OH-terminated α-quartz SiO2(0001) with 9.7 geminal OH groups per nm², ordered monolayer of the aminosilane C15H35NOSi (O-H* + R-SiMe2(NMe2) → O-SiMe2R* + HNMe2, R = 11-hydroxyundecyl), 3.25 × 10¹⁴ molecules/cm², 2 per cell
functional: rev-vdW-DF2
N_gauche in the tails: 0 per cell
mean number of surface anchoring bonds: 1 per molecule
mean bonding distance between silicon in the molecule and oxygen in the surface: 1.69 Å

bare monoclinic HfO2(-111), ordered monolayer of the phosphonic acid C12H27O3P (R-PO(OH)2 → RPO3H* + H*, R = dodecyl, H* on a surface anion), 4.58 molecules per nm², 2 per cell
functional: rev-vdW-DF2
remark: a proton has passed between the heads, so the equation gives their average form
N_gauche in the tails: 0 per cell
mean number of surface anchoring bonds: 1.5 per molecule
mean bonding distance between oxygen in the molecule and hafnium in the surface: 2.16 Å

bare TiN(100), ordered monolayer of the alkyne C6H10 (R-C≡CH → RCC* + ½ H2, R = butyl), 4.48 molecules per nm², 2 per cell
functional: rev-vdW-DF2
N_gauche in the tails: 0 per cell
mean number of surface anchoring bonds: 1 per molecule
mean bonding distance between carbon in the molecule and titanium in the surface: 2.08 Å

clean W(110), ordered monolayer of the amine C12H27N (R-NH2 → RNH2*, R = dodecyl), 4.72 × 10¹⁴ molecules/cm², 1 per cell
functional: rev-vdW-DF2
N_gauche in the tails: 0 per cell
mean number of surface anchoring bonds: 1 per molecule
distance from the adsorbed molecule's N to the surface W it is bonded to: 2.32 Å

unmodified WO3(001) in the monoclinic phase, ordered monolayer of the carboxylic acid C12H24O3 (R-COOH → RCOO* + H*, R = 11-hydroxyundecyl, H* on a surface anion), 1.84 × 10¹⁴ molecules/cm², 1 per cell
functional: rev-vdW-DF2
remark: protons moved, so the layer isn't quite the equation's product
N_gauche in the tails: 0 per cell
mean number of surface anchoring bonds: 1 per molecule
distance from the adsorbed molecule's O to the surface W it is bonded to: 2.17 Å

(0001) surface of β-Si3N4 with OH and NH coverages of 6.0 and 6.0 nm⁻², ordered monolayer of the aminosilane C22H49NSi (O-H* + R-SiMe2(NMe2) → O-SiMe2R* + HNMe2, R = octadecyl), 2 × 10¹⁴ molecules/cm², 1 per cell
functional: rev-vdW-DF2
N_gauche in the tails: 0 per cell
mean number of surface anchoring bonds: 1 per molecule
distance from the adsorbed molecule's Si to the surface O it is bonded to: 1.68 Å

unmodified Cu2O (111) surface, ordered monolayer of the thiol C12H26S (R-SH → RS* + H*, R = dodecyl, H* on a surface anion), 3.23 × 10¹⁴ molecules/cm², 1 per cell
functional: rev-vdW-DF2
remark: a non-stoichiometric surface may be more stable; includes a rearrangement of the surface
N_gauche in the tails: 0 per cell
mean number of surface anchoring bonds: 2 per molecule
mean bonding distance between sulfur in the molecule and copper in the surface: 2.18 Å

clean Cu(100), ordered monolayer of the amine C4H11N (R-NH2 → RNH2*, R = butyl), 3.94 × 10¹⁴ molecules/cm², 1 per cell
functional: rev-vdW-DF2
N_gauche in the tails: 0 per cell
mean number of surface anchoring bonds: 1 per molecule
distance from the adsorbed molecule's N to the surface Cu it is bonded to: 2.11 Å

clean (0001) facet of α-phase Al2O3, ordered monolayer of the alcohol C8H18O (R-OH → RO* + H*, R = octyl, H* on a surface anion), 2.56 × 10¹⁴ molecules/cm², 1 per cell
functional: rev-vdW-DF2
N_gauche in the tails: 0 per cell
mean number of surface anchoring bonds: 1 per molecule
distance from the adsorbed molecule's O to the surface Al it is bonded to: 1.72 Å

bare rutile TiO2(110), ordered monolayer of the phosphonic acid C8H19O3P (R-PO(OH)2 → RPO3H* + H*, R = octyl, H* on a surface anion), 2.61 × 10¹⁴ molecules/cm², 1 per cell
functional: rev-vdW-DF2
remark: sensitive to the slab's thickness
N_gauche in the tails: 0 per cell
mean number of surface anchoring bonds: 2 per molecule
mean bonding distance between oxygen in the molecule and titanium in the surface: 2.04 Å

clean Mo(110), ordered monolayer of the sulfonic acid C8H18O3S (R-SO3H → RSO3* + ½ H2, R = octyl), 4.77 × 10¹⁴ molecules/cm², 1 per cell
functional: rev-vdW-DF2
N_gauche in the tails: 0 per cell
mean number of surface anchoring bonds: 3 per molecule
mean bonding distance between oxygen in the molecule and molybdenum in the surface: 2.24 Å

bare Ru(0001), ordered monolayer of the sulfonic acid C8H18O3S (R-SO3H → RSO3* + ½ H2, R = octyl), 4.54 molecules per nm², 2 per cell
functional: rev-vdW-DF2
N_gauche in the tails: 0 per cell
mean number of surface anchoring bonds: 3 per molecule
mean bonding distance between oxygen in the molecule and ruthenium in the surface: 2.21 Å